{"formula": "AlCdSbSe", "sg": "R3m", "xc": "HLE17", "hole effective mass (harmonic mean over directions) [m_0]": 0.239}
{"formula": "Mg7Li", "sg": "P-6m2", "xc": "r2SCAN", "formation energy per atom [eV atom⁻¹]": -0.02}
{"formula": "InGaNAs", "sg": "Pm", "xc": "LDA", "electronic density of states near the Fermi level (within about 0.4 eV) [states/eV per atom]": 0.140}
{"formula": "Sn3CdS4", "sg": "Pm-3m", "case": "on the lattice of Sn3ZnS4", "xc": "r2SCAN", "incompressibility [GPa]": 75}
{"formula": "ZrTlAl2", "sg": "P4/mmm", "xc": "HSE06", "electronic density of states near the Fermi level (within about 0.2 eV) [states/eV per atom]": 0.471}
{"formula": "Ti2PbBaO6", "sg": "Pmm2", "xc": "r2SCAN", "atomic volume [A^3/atom]": 12.9}
{"formula": "Hf2CS MAX phase", "sg": "P63/mmc", "xc": "r2SCAN", "electronic density of states near the Fermi level (within about 0.2 eV) [states/eV per atom]": 0.170}
{"formula": "MoS2", "sg": "P-6m2", "xc": "HSE06+D3", "calculated direct band gap [eV]": 2.242}